With MACE-MPA-0+D3(BJ) (machine-learned potential), we obtain for Li2TeBr6 [R-3] a softest optical mode frequency at q = 0 (negative if unstable) of 67.94 cm-1. Calculations on CSi7 [P-4m2] with GFN1-xTB (tight binding) yield a softest optical mode frequency at q = 0 (negative if unstable) of 115.6 cm-1. Calculations on CaPtP6 [C2/m] with PBEsol yield a softest optical mode frequency at q = 0 (negative if unstable) of 52.36 cm-1. Calculations on TaAu2Pd [Pmmn] with PET-OMat-S (machine-learned potential) yield a softest optical mode frequency at q = 0 (negative if unstable) of 67.05 cm-1. With LDA, we obtain for MnCo3Pt2Ni2 [P-4m2] a softest optical mode frequency at q = 0 (negative if unstable) of 103.8 cm-1. Calculations on Fe7InN2 [Fm-3m] with PBEsol yield a softest optical mode frequency at q = 0 (negative if unstable) of 96.31 cm-1. With r²SCAN, we obtain for dolomite (CaMgC2O6) a softest optical mode frequency at q = 0 (negative if unstable) of 152.3 cm-1, a one-third of the trace of the high-frequency dielectric tensor of 2.656, a direction-averaged n(0) of 1.630 and a signed birefringence (n_ε − n_ω) of -0.172. Measurements on it find a refractive index of 1.6 (dolomite, average index) and a size of the birefringence of 0.179 (dolomite, single crystal, at 589 nm, maximum birefringence). Calculations on Ga4AlP2As3 [Imm2] with PBEsol yield a softest optical mode frequency at q = 0 (negative if unstable) of 60.64 cm-1. With LDA, we obtain for tetragonal CHN (pressurized to 1 GPa) a softest optical mode frequency at q = 0 (negative if unstable) of 289.7 cm-1. With EAM (force field), we obtain for NiCu3Al [I4mm] (remark: doubtful: it relaxed to a cell whose proportions differ from the given one's by over 8%) a softest optical mode frequency at q = 0 (negative if unstable) of 124.4 cm-1. With PBEsol, we obtain for Cs3NaS2 [P-4m2] a softest optical mode frequency at q = 0 (negative if unstable) of -42.83 cm-1, a one-third of the trace of the high-frequency dielectric tensor of 3.739 and a direction-averaged n(0) of 1.934. With r²SCAN, we obtain for UCoGa5 [P4/mmm] a softest optical mode frequency at q = 0 (negative if unstable) of 103.9 cm-1. With PET-OMAD-S (machine-learned potential), we obtain for Sr2HfS4 [Pbam] a softest optical mode frequency at q = 0 (negative if unstable) of 25.39 cm-1. With LDA, we obtain for NbCu2Co [P4/mmm] a softest optical mode frequency at q = 0 (negative if unstable) of 110.9 cm-1. Calculations on KInBr3 [R-3] with PBEsol yield a softest optical mode frequency at q = 0 (negative if unstable) of 34.26 cm-1. With PET-OMat-S (machine-learned potential), we obtain for Cr3Rh13 [Amm2] a softest optical mode frequency at q = 0 (negative if unstable) of 97.47 cm-1.